Computed values

RPBE on r2SCAN+rVV10 geometries predicts that one V atom on free-standing monolayer 1H-MoS2 with a vacancy of one Mo and three of its S neighbours (cut from the upper face) (remark: not checked against measurements; the top is a crossing of two electronic states; leaving the opening costs more) has an out-of-plane diffusion barrier across the sheet from the top side, from the landing site of 0.11 eV and a penetration barrier from below, relative to the landing site of 0.41 eV.
DD-r2SCAN gives Mg on Hf's site next to interstitial H in monoclinic HfO2 [P21/c] (in its lowest form at each charge) (remark: the pair may not be bound; not checked against measurements) a relaxation volume of the defect with charge -3, electron chemical potential at the VBM of 9.3 Å3, a relaxation volume of the defect with charge -3, electron chemical potential at the CBM of 5.6 Å3, a dE_f/dε_∥ ((001) biaxial strain, tension positive, charge state -3, E_F = E_VBM) of -146 meV/% and a strain derivative of the defect formation energy under uniaxial tension along [100], charge state -3, Fermi level at the VBM of -206 meV/%.
r2SCAN-D4//ωB97X-D3(BJ) gives the gas-phase reaction HfCpCl3 + Si(NH2)3 → HfCpCl2 + SiCl(NH2)3 (second reactant: a molecular model of a K centre, which is a threefold Si with an unpaired electron; surface modeled: silicon nitride) (remark: not checked against measurements; strong spin-orbit coupling is left out) a ΔH_rxn at 298 K of -4.2 kJ/mol.
HSE06 on r2SCAN geometries predicts that an extra Ir atom in amorphous HfSiO4 (charge +1, Fermi level at mid-gap, mean over cells' lowest sites) (remark: not checked against measurements; a learned potential made the glass) has a solution energy (atomic Ir reference) of -3.30 eV.
DFT-PBEsol gives wurtzite GaN with Zr on 18.8% of the cation sites and compensating vacancies on 6.25% of the cation sites (stress-free, one quasi-random Ga36Zr9N48 cell, uniform polarization reversal through the layered hexagonal structure) (remark: the same calculation in r2SCAN+rVV10 missed its lab check; includes an atom's hop to another site; real films switch at far lower fields) a forward-switching intrinsic E_c, from the steepest gradient of the energy–polarization path of 39.0 MV/cm and an intrinsic E_c from the steepest slope of the path (backward) of 25.4 MV/cm.
harmonic transition-state theory on rev-vdW-DF2 predicts that cyclo[C(CCH)CCHCHCHCH]* fragmentation to cyclo[C(C)CCHCHCHCH]* + CH* on the (110) surface of molybdenum (remark: this method missed its lab check on barriers) has a log10(k_1/s⁻¹), forward step, T = 200 °C of 1.8, a log10(k_1/s⁻¹), forward step, T = 300 °C of 3.8, a log10(k_1/s⁻¹), forward step, T = 400 °C of 5.2 and a 300 °C reverse rate constant per site at unit coverages, log10(k/s⁻¹) of 2.7.
RPBE on r2SCAN geometries predicts that Hf on Sc's site at the superlattice intrinsic stacking fault on (111) in Al3Sc [Pm-3m] (with a shift of 1/3[-1-12]) (remark: not checked against measurements) has a segregation energy at the site closest to the fault plane (negative = bound) of 0.072 eV and a ΔE_seg (most favorable site near the fault, negative = segregation favored) of 0.011 eV.
B3LYP-D4/C-PCM with 12 explicit outer waters predicts that aqueous [Ag(C2H3O2)(H2O)2] (T-shaped, singlet, ligand bound by 1 carboxyl O; ligand, in any protonation state: acetate) has a mean silver–carboxyl oxygen bond length of 2.220 Å, an average silver–water bond length of 2.360 Å, a number of H-bonds donated by the solute to the outer waters of 4 and a number of hydrogen bonds accepted from outer-sphere water molecules of 5.
transition-state theory on r2SCAN-D4//PBE0-D3(BJ) predicts that the gas-phase reaction AsH2(NHMe) → AsH3 + HN=CH2 (remark: not checked against measurements) has a log10 k∞ (s⁻¹) at 200 °C of -14.0, a log10 k∞ (s⁻¹) at 300 °C of -9.3 and a log10 k∞ (s⁻¹) at 400 °C of -5.9.
DD-PBE0 on HSE06 geometries predicts that a Sn vacancy (V_Sn) in rutile tin dioxide (charge -3, spin 1/2, about C1 symmetry, nucleus: Sn with 6 O at 1.96 to 2.11 Å, 3.84 Å from the atom with the most spin) (remark: the isotropic part lacks core polarization) has an isotropic component of the tin-119 hyperfine tensor of 12.3 MHz and an axial component b of the tin-119 hyperfine tensor (A∥ = A_iso + 2b) of -0.50 MHz.
r2SCAN+rVV10 predicts that Zr_Hf at the 180° domain wall on (100) in polar orthorhombic HfO2 (space group Pca2_1) (tetragonal mode preserved across the wall, polar layers in registry, charge state 0, defect at (0.5, 0, 0.5) in the nonpolar parent cell, one defect per 51 Å² of wall, wall motion with O remaining inside its cation tetrahedron) (remark: not checked against measurements; the fixed cell favours places midway through a step; depends on the cell's width) has an energy barrier for the domain wall to step through the defect in the easier direction of 0.289 eV, an energy barrier for the DW to step through the point defect, hard direction of motion of 0.289 eV, an overall energy barrier for the domain wall to pass the defect, easier direction of 0.312 eV and an overall energy barrier for the domain wall to pass the defect, harder direction of 0.312 eV.
HSE06 ΔSCF gives a Si atom (bonded to 1 O at 1.66 Å, 1 N at 1.70 Å and 2 Si at 2.35 to 2.37 Å; bonded to the added N; 2.7 Å into the Si from the interface) at a regular Si-Si bond with added NH (charge 0; 1.4 Å into the Si from the interface) in a stack of structural model 2 of SiO2 on (001)-oriented Si (remark: atoms' shifts narrowly missed their lab check; one small model of the interface; the frozen core made Si's shifts 12% too large in test molecules) a silicon 2p core-electron binding energy relative to its average inside the Si with the defect absent of 1.34 eV.